First-principles data

Hf3NbSi4As4 [C2/m] / r2SCAN / computed band gap: 0.0 eV
Al1 O4 Sb1 (021) surface [#18] / r2SCAN+rVV10 / surface energy: 2.0 J/m2
B16 Hg4 Sc3 Zr6 [#12] / r2SCAN / volume: 13 Å³/atom
As1 Cd7 Gd1 Se8 Te7 Zn8 [#8] / r2SCAN+rVV10 / energy above competing phases: 75 meV/atom / cohesive energy: 2.84 eV/atom
Ge1 Te3 Y1 [#163] / HSE06 / computed band gap: 1.5 eV
Ba4 Ge1 O3 [#11] / r2SCAN / net magnetic moment: 0.0 μB/atom
Hf3 In1 S6 [#162] / r2SCAN+rVV10 / volume: 26 Å³/atom
S2 Sn1 [#165] / r2SCAN+rVV10 / density: 4.15 g/cm³ / energy above competing phases: 14 meV/atom / cohesive energy: 3.71 eV/atom; vs lab value: S2 Sn1 (P-3m1): cohesive energy 3.49 eV per atom (heats of formation); S2 Sn1 (berndtite (beta), P-3m1): density 4.46 g/cm³
Ba15 O128 Sb2 Se15 V32 [#6] / HSE06 / computed band gap: 1.7 eV
Ge28 Mg1 Mo1 Se24 Te6 [#1] / r2SCAN / density: 5.39 g/cm³ / energy above competing phases: 113 meV/atom / cohesive energy: 3.32 eV/atom / states at Fermi level: 0.17 per eV per atom
Al1 Na1 O2 [#8] / DD-r2SCANH / computed band gap: 7.0 eV
Hf3 N4 [#15] / r2SCAN / formation energy: -1.8 eV/atom
Al1 Co1 Ge1 O5 [#2] / r2SCAN / computed least direct gap: 1.71 eV
Zn8SnS8Cl4 [P-42m], (001) surface / r2SCAN+rVV10 / semilocal ionisation energy: 7.16 eV / semilocal electron affinity: 4.78 eV
Cr2 La3 O12 Ru2 Sr1 (11-2) surface [#1] / r2SCAN / surface energy: 1.4 J/m2
B4 Ca1 O7 [#31] / G0W0 from r2SCAN, before the exciton / computed band gap by G0W0, before the exciton: 10.65 eV
Ba4 Cu3 F2 O6 [#139] / r2SCAN+U / density: 6.01 g/cm³ / energy above competing phases: 81 meV/atom
Te1 Tl2 [#164] / r2SCAN+rVV10 / shear modulus: 12 GPa / Young's modulus: 31 GPa
Cl2 S3 Zn4 [#119] / r2SCAN+rVV10 / net magnetic moment: 0.0 μB/atom
Al [#8] / r2SCAN / formation energy: 0.1 eV/atom
Ni1 O15 Ti9 [#2] / r2SCAN (remark: the magnetic order is undecided) / largest atomic moment: 1.52 μB / magnetisation: 0.00 T / size of the spin polarisation at Fermi level: 0.00 % / lead of parallel spins over the best other order: -2 meV per magnetic atom
Ba4 Cu4 Ga1 Mn1 [#10] / r2SCAN+rVV10 / formation energy: -0.1 eV/atom
Fe2 O5 P1 [#15] / r2SCAN+U / bulk modulus: 166 GPa
Al3 F14 H4 K9 [#14] / r2SCAN / bulk modulus: 39 GPa
Hf2 N2 Te1 (001) surface [#71] / r2SCAN / ionization energy: 5.7 eV
double perovskite Sr₂NdBiO₆ / HSE06 (remark: 4f levels left out) / computed least direct gap: 3.89 eV
Na14Tl [P42/mnm], (001) surface / r2SCAN / surface energy: 0.2 J/m2
Ga2 O12 Se3 [#148] / HSE06 / formation energy: -1.0 eV/atom; vs lab value: Ga2 O12 Se3 (phase not stated): formation enthalpy -1908.4 kJ/mol, or -1.1635 eV/atom (single crystal, 298 K, solution calorimetry)
Ga1 Nd1 O3 [#167] / HSE06 (remark: 4f levels left out) / computed band gap: 5.7 eV; vs lab value: Ga1 Nd1 O3 (Pnma): band gap 3.8 eV (single crystal)
Ge2 Hf2 Ti1 (100) surface [#127] / r2SCAN / work function: 3.7 eV
Ga5Cr3O12 [P21/m] / r2SCAN+U (remark: the magnetic order is undecided) / net magnetic moment: 0.1 μB/atom
ordered Hf₀.₅Ti₀.₅N [#194] / r2SCAN / volume: 11 Å³/atom